Simulation summary

DFT (r2SCAN) run on Ca₄Ag₅Zn₂ [P2/m] finished: mean Ca Bader volume = 15.1 Å³, mean Ag Bader volume = 29.9 Å³, mean Zn Bader volume = 24.4 Å³
DFT (r2SCAN) run on Rh₃Te₂ [Cmcm] finished: mean Rh Bader volume = 16.6 Å³, mean Te Bader volume = 20.2 Å³
r²SCAN+rVV10 run on C₈H₁₀Cu₂I₃NO₂ [P1̄] finished: mean N Bader volume = 11.2 Å³, mean H Bader volume = 6.2 Å³, mean Cu Bader volume = 15.1 Å³, mean C Bader volume = 9.5 Å³, mean O Bader volume = 15.8 Å³, mean I Bader volume = 45.8 Å³
r²SCAN+rVV10 run on C₉H₇ClN₂ [P1̄] finished: mean C Bader volume = 9.5 Å³, mean H Bader volume = 6.3 Å³, mean N Bader volume = 15.4 Å³, mean Cl Bader volume = 28.8 Å³
DFT (r2SCAN) run on Au₅In₆ [C2/m] finished: mean Au Bader volume = 26.8 Å³, mean In Bader volume = 22.6 Å³
DFT (r2SCAN) run on Sc₂Mg₂Ag₃ [R3̄m] finished: mean Sc Bader volume = 12.9 Å³, mean Mg Bader volume = 8.8 Å³, mean Ag Bader volume = 33.4 Å³
DFT (r2SCAN) run on ScHfPd4Si2 [Amm2] finished: mean Sc Bader volume = 10.7 Å³, mean Hf Bader volume = 13.8 Å³, mean Pd Bader volume = 19.0 Å³, mean Si Bader volume = 13.1 Å³
DFT (r2SCAN) run on BaCaNi₄Si₂ [P6̄m2] finished: mean Ba Bader volume = 27.6 Å³, mean Ca Bader volume = 14.4 Å³, mean Ni Bader volume = 16.5 Å³, mean Si Bader volume = 18.9 Å³
r²SCAN+U+rVV10 run on LiFe₂Br₈ [P1̄] finished: mean Li Bader volume = 4.0 Å³, mean Fe Bader volume = 12.3 Å³, mean Br Bader volume = 37.9 Å³
r²SCAN+rVV10 run on CsCuCrTeSe₂ [P2₁/m] finished: mean Cs Bader volume = 36.4 Å³, mean Cu Bader volume = 14.0 Å³, mean Cr Bader volume = 10.9 Å³, mean Te Bader volume = 38.2 Å³, mean Se Bader volume = 30.1 Å³
DFT (r2SCAN) run on UFe8Al4 [I4/mmm] finished: mean U Bader volume = 20.4 Å³, mean Fe Bader volume = 14.5 Å³, mean Al Bader volume = 11.0 Å³
DFT (r2SCAN) run on La₂Ag₂Al [C2/m] finished: mean La Bader volume = 26.4 Å³, mean Ag Bader volume = 29.6 Å³, mean Al Bader volume = 19.0 Å³